First-principles data

- HfS2 (P-3m1) with Re on 11.1% of the Hf sites (1.7×10²¹ cm⁻³), bulk layered crystal, periodic array of neutral dopants, at the undoped r2SCAN+rVV10 lattice, no spin-orbit coupling: r2SCAN on r2SCAN+rVV10 geometries (remark: not checked against measurements) Ē(Re d, majority spin, VB) − E<sub>VBM</sub> -0.13 eV, bottom of the majority-spin Re d level in the valence band (above the valence band edge) -0.47 eV, top of the majority-spin Re-d-derived valence-band states above the valence band maximum 0.11 eV, percentage filling of the majority-spin Re-d level within the valence band 100 %, share on Re of the majority-spin Re d level in the valence band 45 %
- reaction Cu(acac)2(g) + Al(CH3)3(g) + 5/2 H2(g) → CuAl(s) + 2 CH3C(O)CHCCH2(g) + 3 CH4(g) + 2 H2O(g), acac: acetylacetonate: rev-vdW-DF2 (remark: this method missed its lab check, putting depositions too far uphill) E<sub>elec</sub>(products) − E<sub>elec</sub>(reactants) 0.23 eV, Gibbs free energy of reaction at 200 °C and 1 bar partial pressure of each gas -1.48 eV, Gibbs free energy of reaction at 300 °C and 1 bar partial pressure of each gas -1.88 eV, Gibbs free energy of reaction at 400 °C and 1 bar partial pressure of each gas -2.26 eV
- a free-standing (111) film of 6 cation layers cut from monoclinic (P21/c) ZrO2, bare, doped with 1 Sr for Zr and 1 O vacancy per 49 Å² cell, dopants in the middle layers: r2SCAN+rVV10 (remark: not checked against measurements) ECN_av(Sr) 6.2, average Sr–ligand distance in the first coordination shell 2.453 Å, average Bader effective charge of Sr 1.60 e, minimum distance between Sr and the oxygen vacancy 1.67 Å, average bond vector change in regions remote from the dopants 0.05 Å
- amorphous gallium zinc oxide with an atomic Ga:Zn ratio of 1:1, H on metal at an O vacancy holding two H (charge +2): r2SCAN (remark: such values missed their lab check, which had only other elements; a learned potential made the glass; some sites include a lasting rearrangement of the glass) absolute ²H quadrupole coupling constant C_Q, averaged over 8 sites 0.074 MHz, lowest absolute value of C_Q(²H) across 8 sites 0.055 MHz, max. absolute ²H QCC (C_Q, 8 sites) 0.111 MHz, ²H C_Q magnitude std. dev. (1σ, 8 sites) 0.016 MHz
- initially bare GaAs(110), after adsorbing 0.7 O per nm², 1.35 nm² cell: rev-vdW-DF2//r2SCAN+rVV10 (remark: a rebuilt layer, which a real surface needn't reach; r2SCAN+rVV10 missed its lab check on level shifts) surface-modification-induced change in vacuum level relative to the electrostatic potential at the slab center -0.03 eV
- one adsorbed S atom on the bare (100) surface of TaC: r2SCAN+rVV10 adatom–Ta bond length (shortest) at the lowest-barrier diffusion transition state 2.33 Å, height h at the TS of the most favorable hop, above the top atom of the clean surface 2.17 Å, Bader charge at the saddle point of the lowest-barrier hop -0.88 e, adatom spin moment magnitude (Hirshfeld) at the lowest-barrier hopping saddle point 0.00 μB
- H_i in a-Sn-Zn-O (Sn:Zn = 2:1), average over sites: r2SCAN (remark: a learned potential made the glass; probably too shallow; leaves out levels buried in the valence band, so may be too shallow) Kohn-Sham eigenvalue of the occupied H state minus E<sub>CBM</sub> (q = -1) -0.87 eV
- amorphous Ga-Zn oxide (Ga:Zn = 2:1), O atom (bonded to 2 Ga and 1 Zn; 3.38 Å from the defect) at interstitial H (charge -1; as a hydroxyl; nearest metals Ga at 2.5 Å, Ga at 2.5 Å, Ga at 2.6 Å, Ga at 3.0 Å and Ga at 3.1 Å): LAK on r2SCAN geometries (remark: such values missed their lab check; a learned potential made the glass; metals trap two of the electrons; includes a lasting rearrangement of the glass) C_Q(¹⁷O) 4.55 MHz
- TS2 (SiF<sub>3</sub>-OSi(OH)<sub>3</sub> + H<sub>3</sub>PO<sub>4</sub>, Si–O cleavage, SiO<sub>2</sub> cluster model, aq.), 4 further explicit waters, etchant at 1 mol/L, associative path; at this point: Si-O forms: B3LYP-D4/C-PCM Si(central)–O(leaving) bond length 1.685 Å, imaginary-mode frequency ν<sub>i</sub> (magnitude) 73 cm⁻¹, length of the partially formed Si-O bond 2.899 Å, attack angle relative to the bond to the leaving group 74 degrees
- grain-boundary H in fcc Cu (Σ27 symmetric tilt, (115) plane, [1-10] axis), 1.00 nm² per solute atom: PBEsol (remark: the same calculation in r2SCAN missed its lab check) segregation energy from interstitial solution in bulk copper to the energetically most favourable site (negative if bound) -0.13 eV
- adsorbate-free Rh (111) facet, Ni atom (in C3NiO3; bonded to 3 C, and to 3 Rh of the surface) of the adsorbed product of the step Ni(CO)4 → Ni(CO)3* + CO*, surface coverage 1.01 nm⁻²: RPBE ΔSCF on r2SCAN+rVV10 geometries (remark: its lab check passed, but had no case like this; its calibration, in a metal, may not carry over; the product may have lower forms; less sure for a transition metal in a compound) Ni 2p3/2 binding energy (referenced to the Fermi level, calibrated to one measured line) 853.05 eV
- amorphous oxide with a metal composition of In:Ga:Zn = 5:1:6, H atom (neighbours Zn at 1.56 Å (which has 3 O), In at 2.03 Å (5 O); nearest O at 2.35 and 2.60 Å) at interstitial H (charge -1; as H on metal; nearest metals Zn at 1.6 Å, In at 2.0 Å, Zn at 2.4 Å, Zn at 2.6 Å and Zn at 3.2 Å): LAK on r2SCAN geometries (remark: such values missed their lab check, which had only other elements; a learned potential made the glass; usually not the lowest form at this charge; includes a lasting rearrangement of the glass) NQCC C_Q for ²H 0.064 MHz, electric-field-gradient (EFG) asymmetry η 0.46
- ZnEt2 adsorbed on bare amorphous HfO2, coverage 0.84 per nm², reacted: split into ZnC2H5 (on O) and C2H5 (on Hf), 1 Zn-C bond opened: ωB97M-V//r2SCAN+rVV10 (remark: not checked against measurements; one small patch, and a learned potential made the glass; other products may be lower) reactive chemisorption energy, gas-phase reference (negative = exothermic) -2.29 eV
- Fe substitutional at the Zr site of freestanding single-layer 1T-ZrS<sub>2</sub>: rev-vdW-DF2 charge state with the lowest formation energy at midgap E<sub>F</sub> 0.00 e
- Ga_As centre near the interface of HfO<sub>2</sub>-capped GaAs(110), interface 1, upper (110) surface of GaAs adjoining HfO<sub>2</sub>: site 3.1 Å within GaAs, bonded to 4 Ga: TASK (remark: one site in one model; includes a wider rearrangement of the stack; not converged with the cell's size; the same calculation in HSE06 missed its lab check) effective correlation energy U for defect charge q = +1 0.23 eV
- gaseous MoO(OEt), name: ethoxooxomolybdenum: G0W0@ωB97X-D3(BJ)//ωB97X-D3(BJ) (remark: not checked against measurements) ionization energy of occupied level 13, counted from the highest, degenerate levels grouped 15.1 eV, ionization energy of occupied level 14, counted from the highest, degenerate levels grouped 16.4 eV, ionization energy of occupied level 15, counted from the highest, degenerate levels grouped 16.5 eV, ionization energy of occupied level 16, counted from the highest, degenerate levels grouped 20.8 eV, ionization energy of occupied level 17, counted from the highest, degenerate levels grouped 24.3 eV, ionization energy of occupied level 18, counted from the highest, degenerate levels grouped 27.3 eV
- RuAl in Pm-3m, no. 221, F at a vacancy of Ru near Ru on Al's site: PBEsol (remark: not checked against measurements; it's magnetic in only some functionals) formation energy relative to the F_Al substitution -1.59 eV
- O_i near the HfO<sub>2</sub>/GaN(0001) interface, 3.3 Å into the GaN from interface 1, the Ga face, (0001), of GaN against HfO2, bonded to 4 Ga at charge +2, bonded to 2 Ga + 1 N at charge 0: HSE06 (remark: one site in one model; includes a wider rearrangement of the stack; the defect moves or rebonds away from this site; this method missed its lab check) E(+1/0) − E<sub>V</sub>, with E<sub>V</sub> of amorphous HfO<sub>2</sub> 2.55 eV, conduction band minimum of amorphous HfO<sub>2</sub> minus the (+1/0) charge transition level 3.00 eV
- bare, unpassivated (001) surface of the C54 polymorph of TiSi<sub>2</sub>, surface Si atom (bonded to 2 Si and 3 Ti, and to C of the adsorbate; 0.1 Å below the adsorbate-free surface's top heavy atom; one of 2 alike) beside intact adsorbed CF2, surface coverage 0.64 nm⁻²: r2SCAN ΔSCF on r2SCAN+rVV10 geometries (remark: its lab check passed, but had no case like this; the thin slab distorts; the surface is metastable, as it has a lower form; at best metastable, as a reacted form is lower) Si 2p3/2 binding energy (referenced to the Fermi level, calibrated to one measured line) 99.26 eV, Si 2p3/2 CLS relative to the substrate component 0.29 eV, ΔBE_initial(Si 2p3/2) vs. substrate peak 0.26 eV, Si 2p3/2 XPS shift due to final-state effects, measured from the substrate's own peak 0.03 eV
- monoclinic ZrO<sub>2</sub> in P2<sub>1</sub>/c, no. 14, Au at the Zr position (AuZr), net spin moment: 1 μB for charge 0, 0 μB for charge -1: HSE06 + one-dimensional multiphonon theory (remark: one charge is never the lowest (negative U); the host also self-traps holes; from an extrapolated curve; other routes probably dominate; such values missed their lab check badly, and real capture can be far faster) direct multiphonon-emission cross section for valence-band hole capture at 300 K, q = -1 5.9e-15 cm², direct multiphonon-emission cross section for valence-band hole capture at 150 K, q = -1 1.3e-14 cm², direct multiphonon-emission cross section for valence-band hole capture at 450 K, q = -1 3.5e-15 cm², C<sub>p</sub> (300 K, direct multiphonon capture, defect charge q = -1 before capture) 3.8e-08 cm³/s, E<sub>a</sub> of the hole-capture cross-section σ<sub>p</sub>(T) around 300 K (initial charge state q = -1) -0.03 eV
- initially bare α-Al2O3(1-102), after adsorbing 1.6 HF per nm², removal of one surface atom as H2O(g), 1.22 nm² cell: RPBE//r2SCAN+rVV10 (remark: not checked against measurements; an upper bound) E<sub>removal</sub> (easiest site found, any ligands from the surface) 1.78 eV
- luzonite Ga<sub>0.75</sub>Al<sub>0.25</sub>As, Nb at the Ga position (NbGa), chemically ordered alloy: HSE06 ZPL energy for electron capture by the +1 charge state 1.26 eV, E<sub>rel</sub> (e⁻ capture at q = +1) 0.12 eV, mean energy of the phonons coupled to electron capture by a center of charge +1 30 meV, S (Huang–Rhys, lower bound) for e⁻ capture at q = +1 4.0, classical barrier for electron capture by multiphonon emission at a center of charge +1 2.67 eV, vertical emission energy for radiative electron capture by the +1 state 1.14 eV
- amorphous indium zinc oxide with an atomic In:Zn ratio of 2:1, In atom (with a share of the trapped electrons; neighbours O at 2.14, 2.21, 2.22 and 2.32 Å; nearest metal In at 2.97 Å; 3.24 Å from the defect) at interstitial H (charge -1; as a hydroxyl; nearest metals Zn at 2.5 Å, Zn at 2.6 Å, In at 2.7 Å, In at 2.8 Å and In at 2.9 Å): HSE06 on r2SCAN geometries (remark: such values missed their lab check, which had only other elements; a learned potential made the glass; metals trap two of the electrons, and in HSE06 such forms are almost never as stable as charge +1; includes a lasting rearrangement of the glass) ¹¹⁵In C_Q -213 MHz, electric-field-gradient (EFG) asymmetry η 0.67
- ordered Hf<sub>0.5</sub>Zr<sub>0.5</sub>O<sub>2</sub> in Pc, no. 7, C at the O position adjacent to Ga at the Hf position (CO–GaHf), polar orthorhombic phase, Hf and Zr in alternate (001) planes, charge 0, spin 1/2, on the O site with 2 Hf and 1 Zr at a mean 2.11 Å, about C1 symmetry, nucleus: Hf with 7 O at 2.09 to 2.29 Å, 3.06 Å from the atom with the most spin: HSE06 (remark: this charge is never the stable one; the isotropic part lacks core polarization) ¹⁷⁷Hf isotropic hyperfine parameter a<sub>iso</sub> 22.2 MHz, dipolar ¹⁷⁷Hf hyperfine coupling constant T (A∥ = a<sub>iso</sub> + 2T) 1.20 MHz